Simulation summary

formula  symmetry  functional  remark  result
Sr₂Au₂AsPO₈  No. 38  M11-L  -  hole effective mass mh* harmonically averaged over directions 1.595 m₀
KGaSnSeS₃  No. 1  mBJ  doubtful  hole effective mass mh* harmonically averaged over directions 1.737 m₀
MgPb₂S₃  No. 71  TASK  doubtful  hole effective mass mh* harmonically averaged over directions 0.408 m₀
HfSn₃S₃Se₅  No. 156  SCAN  -  hole effective mass mh* harmonically averaged over directions 0.581 m₀
Ag₂CdTiTe₄  No. 121  PBEsol  doubtful: the gap is so narrow that the bands may be inverted  hole effective mass mh* harmonically averaged over directions 0.674 m₀
AsSe₄SF  No. 1  HSE06+D3(BJ)  -  hole effective mass mh* harmonically averaged over directions 0.603 m₀; G_Hill 8.85 GPa; E_Hill 22.25 GPa; highest phonon frequency at q = 0 for the cell used in the calculation 539.8 cm⁻¹; ν (Hill average) 0.256
MgCdZnTe₂Se  No. 5  r2SCAN+SOC  -  hole effective mass mh* harmonically averaged over directions 0.305 m₀; MgCdZnSe₃–MgCdZnTe₃ mixing energy (Imm2 endmembers as reference) 18.44 meV/atom
MgGeN2  R3m  mBJ  doubtful  hole effective mass mh* harmonically averaged over directions 0.909 m₀